First-principles data

crystal & symmetry & theory & result \\
\hline
C₁₈H₁₆MnN₅O₄ & P1̄ & r2SCAN+rVV10 & d_NN(C–H) 1.08 Å; N–N nearest-neighbor distance 1.18 Å; d_NN(C–N) 1.30 Å; d_NN(C–O) 1.31 Å; C–C nearest-neighbor distance 1.38 Å; d_NN(Mn–O) 1.88 Å \\
MnSiS₄ & C2/m & r2SCAN+rVV10 & bulk/shear modulus ratio 1.44; P-wave velocity V_P 5.05 km s⁻¹; transverse sound velocity 3.03 km s⁻¹; average elastic wave velocity v_m 3.35 km s⁻¹; θ_Debye 378 K; lower limit of lattice thermal conductivity 0.89 W m⁻¹ K⁻¹ \\
Nb₃W₂Mo₂ & P1̄ & r2SCAN & plasma frequency 7.05 eV; rms band velocity at the Fermi level 7.90 ×10⁵ m/s; figure of merit ρ_0λ 8.15 ×10⁻¹⁶ Ω m²; minimum plasma frequency 6.71 eV; maximum plasma frequency 7.55 eV; ρλ product along the best axis 7.05 ×10⁻¹⁶ Ω m² \\
V6O11F & P1 & r2SCAN+U & ΔE to next VB (same spin) 0.40 eV \\